Calculations on ZnPbF6 [R-3] with r2SCAN meta-GGA yield a formation energy per atom of -2.29 eV per atom.
Calculations on Zr3Sc2Te6 (10-11) [P-31m] with r2SCAN+rVV10 yield a surface energy per unit area of 0.80 J/m².
Calculations on Pt4Li3Ge [R-3m] with r2SCAN meta-GGA yield a formation energy per atom of -0.63 eV per atom.
Calculations on ZrCuTlSe3 [Cmcm] with r2SCAN+rVV10 yield a volumetric mass density of 7.04 g cm⁻³, a decomposition energy ΔE_d (compound minus competing phases) of -24 meV/atom and an energy of cohesion of 4.45 eV per atom.